Simulation summary

| Compound | Case | Functional | Remark | Result |
|---|---|---|---|---|
| α-cristobalite SiO2(101) with 4.9 single silanols per nm² | band of the O-H stretch of weakly hydrogen-bonded OH bonded to Si (the lower in wavenumber of 2 such; 2 modes per cell) at the reacting site before the step O-HfCl3* + Me2NNH2 → O-HfCl2(NHNMe2)* + HCl (earlier: HfCl4 binds at O-H and loses Cl as HCl), 1.6 nm² cell | r2SCAN+rVV10 | such values missed their lab check in r2SCAN+rVV10 | harmonic wavenumber of the band's lowest mode 3705 cm-1; harmonic wavenumber of the band's highest mode 3721 cm-1 |
| hydroxylated (001) face of anatase-phase TiO2 bearing 4.7 terminal OH groups per square nanometer | surface Ti atom (bonded to 5 O, and to O of the adsorbate; 1.4 Å below the adsorbate-free surface's top heavy atom) beside the adsorbed product of the step O-TiF3* + H2O → O-TiF2(OH)* + HF (earlier: TiF4 binds at O-H and loses F as HF), coverage 0.78 × 10¹⁴ cm⁻² | r2SCAN ΔSCF on r2SCAN+rVV10 geometries | its lab check passed, but had no case like this; the real surface's full reconstruction is left out; the product may have lower forms; less sure for a transition metal in a compound | core-level Ti 2p3/2 binding-energy shift (relative to the substrate's own line) -0.07 eV; initial-state part of the Ti 2p3/2 shift (relative to the substrate's own line) -0.19 eV; final-state (screening) part of the Ti 2p3/2 shift (relative to the substrate's own line) 0.12 eV |
| free-standing (001) slab of antipolar orthorhombic (Pbca) ZrO2 with 6 cation layers | hkl for a 10.1 × 5.3 × 5.1 Å cell, adsorbate-free, 2 Zr → Gd substitution + 1 O vacancy per 53 Å² cell, Gd in cation layer 2 (surface = 1) | r2SCAN+rVV10 | not checked against measurements | mean change on doping in the bond vectors of cation layer 1 (counted from the face near the dopants) 0.94 Å; mean change on doping in the bond vectors of cation layer 2 (counted from the face near the dopants) 0.90 Å; mean change on doping in the bond vectors of cation layer 3 (counted from the face near the dopants) 0.37 Å; mean change on doping in the bond vectors of cation layer 4 (counted from the face near the dopants) 0.06 Å; mean change on doping in the bond vectors of cation layer 5 (counted from the face near the dopants) 0.02 Å; mean change on doping in the bond vectors of cation layer 6 (counted from the face near the dopants) 0.02 Å |
| amorphous In-Ga-Zn oxide (In:Ga:Zn = 1:4:1) | O atom (bonded to 2 Ga and 1 Zn; 3.36 Å from the defect) at interstitial H (charge -1; as H on metal; nearest metals In at 1.8 Å, In at 3.0 Å, Ga at 3.1 Å, Ga at 3.2 Å and Ga at 3.2 Å) | r²SCAN | such values missed their lab check; a learned potential made the glass; usually not the lowest form at this charge; includes a lasting rearrangement of the glass | quadrupole coupling C_Q of ¹⁷O 2.18 MHz; field-gradient asymmetry η 0.27 |
| CH2CH2CHCHCH2CHCHCH ring adsorbed on Rh(100) | - | rev-vdW-DF2 | some starts fell apart, so it may be short-lived | net Bader charge on the adsorbate -0.17 e; work function change on adsorption (one adsorbate per 1.16 nm²) -0.98 eV; highest harmonic wavenumber of the adsorbate 3000 cm-1 |
| bare W(110) | band of the bend of CH bonded to two C and Ru (the 6th highest in wavenumber of 6 such; 3 modes per cell) at the reacting site after the step RuCp2 → Ru(C5H5)* + C5H5*, 1.1 nm² cell | rev-vdW-DF2 | not checked against measurements; the product may have lower forms | infrared intensity (per cell, field normal to the surface) 49 km/mol |
| H3PO4-induced splitting of AlCl2(H2O)-PH2 (AlP model cluster) at its Al–P bond under aqueous conditions | 3 additional explicit water molecules, 1 M etchant, alternative to the lowest pathway found, incoming group binds to the metal first | ωB97M-V/C-PCM//B3LYP-D4 | this method missed its lab check; rough, as a constrained structure stands in for a saddle; the metal has fewer neighbors than in many solids, so may react far more easily than its film; the metal may hold too few waters; ωB97M-V's barriers on metals are below measured ones | Gibbs energy barrier at 25 °C (largest rise from the reactants or any minimum reached first) 55.2 kJ/mol |
| third transition state in the aqueous cleavage of the Si-N bond of Si(NHSiH3)F2-NHSiH3 (a cluster model of silicon nitride) by two HF | 3 further explicit waters, etchant at 1 mol/L, its parts already together, associative path; at this point: H transfer | B3LYP-D4/C-PCM | - | Si-N distance (bond to the leaving group) 1.834 Å; magnitude of the imaginary frequency 406 cm-1 |